First-principles data

hexagonal Sr2ZnSb2 (strontium zinc antimonide) [#187] was studied in r2SCAN+rVV10, where its atomic volume equals 32.1 A^3/atom.
Within r2SCAN meta-GGA, rhombohedral SmThN2 (samarium thorium nitride) [#166] is found to have an atomic volume of 16.8 A^3/atom.
Within r2SCAN meta-GGA, GeNbS4 [Amm2] is found to have an atomic volume of 23.5 A^3/atom.
orthorhombic CaCs2GeI6 [#38] was studied in r2SCAN+rVV10, where its atomic volume equals 44.0 A^3/atom.